crystal & case & theory & remark & O 1s core-level binding energy shift relative to the O average in the defect-free film [eV] \\
\hline
a-InGaZnO4 at a low density of 4.75 g/cm³ & O atom (neighbours Ga at 1.84 Å (which has 4 O), Zn at 1.98 Å (4 O), In at 2.11 Å (5 O); 3.14 Å from the defect) at an O vacancy (charge +2; the missing O was bonded to 2 In and 1 Ga; nearest metals In at 2.2 Å, Ga at 2.3 Å, Zn at 2.8 Å and In at 3.3 Å) & HSE06 ΔSCF on r²SCAN geometries & not checked against measurements; a learned potential made the glass; includes a lasting rearrangement of the glass; without the cell's charged background, about 0.2 eV higher per unit of positive charge & 0.15 \\